{"compound": "FrCe2Br8", "space_group": "P-1", "method": "DFT-HSE06", "calculated band gap [eV]": 0.23}
{"compound": "Fr2NpO4", "space_group": "I4/mmm", "method": "DFT-HSE06", "calculated band gap [eV]": 3.31}
{"compound": "RhIrIn2", "space_group": "Fm-3m", "method": "DFT-HSE06", "calculated band gap [eV]": 0.00}
{"compound": "C₅H₆ClN₃", "space_group": "P2₁/c, no. 14", "method": "r2SCAN+rVV10", "calculated band gap [eV]": 3.41}
{"compound": "AcRe2O8Br", "space_group": "C2/m", "method": "DFT-HSE06", "calculated band gap [eV]": 3.85}
{"compound": "Tl₂B₄O₇", "space_group": "P-1, no. 2", "method": "DFT-r2SCAN", "calculated band gap [eV]": 3.60}
{"compound": "NpMgAg₂S₄", "space_group": "P2/m, no. 10", "method": "DFT-HSE06", "calculated band gap [eV]": 1.82}
{"compound": "FeCl₂F₂", "space_group": "Cmmm, no. 65", "method": "DFT-HSE06", "calculated band gap [eV]": 1.78}
{"compound": "Ag₂Br₂F", "space_group": "Pnma, no. 62", "method": "DFT-HSE06", "calculated band gap [eV]": 0.00}
{"compound": "Pd₂Ni₃W", "space_group": "Cmmm, no. 65", "method": "DFT-r2SCAN", "calculated band gap [eV]": 0.00}
{"compound": "UNa₃Se₄", "space_group": "Cmmm, no. 65", "method": "DFT-HSE06", "calculated band gap [eV]": 1.77}
{"compound": "C₁₂H₁₉NNiSi", "space_group": "P-1, no. 2", "method": "DFT-HSE06", "calculated band gap [eV]": 3.77}